DFT results

[r2SCAN+U] Mn₂CrO₄ (space group P1̄, triclinic): effective mass of holes in a direction inclined at 19° to [101̄] = 1.6 mₑ, effective mass of holes in a direction inclined at 20° to [11̄0] = 3.2 mₑ, effective mass of holes in a direction inclined at 5° to [111] = 24 mₑ
[r2SCAN+rVV10] C₁₉H₂₁NO₃ (space group P1, triclinic): average electron effective mass = 6.90 mₑ
[r2SCAN+rVV10] YTeSe (space group Immm): mean Bader atomic volume of yttrium = 15.6 Å³, mean Bader atomic volume of tellurium = 35.3 Å³, mean Bader atomic volume of selenium = 31.9 Å³
[DFT (r2SCAN)] Ti₅GeSi₂ (space group I4/mcm, tetragonal): volume dependence of the magnetic moment, ∂ln m/∂ln V = 3.15, bulk modulus B = 136 GPa
[DFT (r2SCAN)] K₃SbO₄ (space group P2/c, monoclinic): elastic stiffness constant C46 = -14.2 GPa
[r2SCAN+U] Li₄FeW₂SbO₁₂ (space group P1, triclinic): energy above the hull (EAH) = 42 meV atom⁻¹, density = 6.30 g/cm3
[r2SCAN+rVV10] ZnBeTe2 (space group P-4m2): Vzz at the Zn nucleus = -1.15 ×10²¹ V/m², zinc electric field gradient (EFG) asymmetry parameter = 0.00, magnitude of e²qQ/h at the Zn site = 3.40 MHz, max. NQR freq. (Zn) = 1.02 MHz, Vzz at the Be nucleus = 0.063 ×10²¹ V/m², beryllium electric field gradient (EFG) asymmetry parameter = 0.00
[DFT (r2SCAN)] Na₃Rh₂US₆ (space group C2/m, monoclinic): closest Rh–S contact distance = 2.44 angstrom, closest U–S contact distance = 2.70 angstrom, closest Na–S contact distance = 2.72 angstrom